Computed values

r2SCAN gives the (100) surface of Cd4ZnS3Se2 in Imm2 (6.2 Å film) an ionization energy of 6.05 eV.
r2SCAN+D3(BJ) predicts that a two-dimensional structure of B4N3P in #166 (2-layer-thick film) has an ionization energy of 6.23 eV.
PBE predicts that a two-dimensional structure of MnSnCl6 in #146 (2-layer-thick film) (remark: doubtful: the reference from which the result counts may be unsound) has an ionization energy of 6.12 eV.
r2SCAN predicts that a sheet of HfPtS2Se2 in Pm (2 layers) (remark: doubtful) has an ionization energy of 6.05 eV.
PBEsol predicts that the (010) facet of Sn2SiGe3 in #8 (8.4 Å layer with hydrogen surface passivation) has an ionization energy of 4.56 eV.
PBEsol predicts that the (010) facet of LaYO3 in #11 (thickness t = 7.5 Å) has an ionization energy of 4.29 eV.
PBE+D3 gives a two-dimensional structure of ordered GaTe0.5Se0.5 in #156 (2-layer-thick film) an ionization energy of 4.94 eV.
vdW-DF-C09 gives a two-dimensional structure of ordered Hf0.6Zr0.4S2 in #12 (layer number N = 1) an ionization energy of 6.32 eV.